First-principles data

| Formula | Space group | Method | Cell volume per atom [Å³/atom] |
|---|---|---|---|
| LiNa3C2O6 | P-6m2 | GGA-PBEsol | 12.1 |